Simulation summary

[HSE06] tetragonal ZrTiPdIn (#99) (remark: doubtful: it includes the strain energy of another functional's geometry): formation energy per atom = -0.4 eV atom⁻¹
[OFR2] CaNb2Ru3 (P4/mmm): formation energy per atom = -0.2 eV atom⁻¹
[LAK] trigonal InAl5N6 (#156) (remark: doubtful: it includes the strain energy of another functional's geometry): formation energy per atom = -1.3 eV atom⁻¹
[HSE06] HgMnSeTe (P3m1) (remark: not the ground state; doubtful: it includes the strain energy of another functional's geometry): formation energy per atom = -0.6 eV atom⁻¹
[PBEsol] tetragonal CaPd2As4 (#139): formation energy per atom = -0.4 eV atom⁻¹
[PBEsol+D3] tetragonal RbK2CuSe2 (#139): formation energy per atom = -0.8 eV atom⁻¹
[OFR2] cubic V4FeW3 (#229): formation energy per atom = -0.1 eV atom⁻¹
[vdW-DF2] CsScS2 (R-3m): formation energy per atom = -2.1 eV atom⁻¹